Simulation summary

We ran rigid-ion Morse (force field) on Cr1 Fe3 O6 [R3] (biaxially strained by +2% in the (0001) plane, cell otherwise fixed) and found that its E$_{strained}$ − E$_{unstrained}$ is 12.61 meV/atom and its avg. in-plane stress (+ = tension) is 10.11 GPa.

We ran PET-OMat-S (machine-learned potential) on Cs2 O1 [R-3m] ((0001) plane strained biaxially by -2%) and found that its E$_{strained}$ − E$_{unstrained}$ is 2.340 meV/atom and its avg. in-plane stress (+ = tension) is -0.488 GPa.

We ran PET-OMat-S (machine-learned potential) on Fe1 La2 O6 Sc1 [R-3] (+3% uniaxial deformation along [0001], cell otherwise fixed) and found that its E$_{strained}$ − E$_{unstrained}$ is 6.239 meV/atom and its uniaxial stress (+ tensile, − compressive) is 3.951 GPa.

When Hf1 O6 Sr2 Ti1 [P4/mmm] (+1.2% uniaxial deformation along [001]) is calculated with GGA-PBEsol, the E$_{strained}$ − E$_{unstrained}$ is 1.673 meV/atom and the uniaxial stress (+ tensile, − compressive) is 3.665 GPa.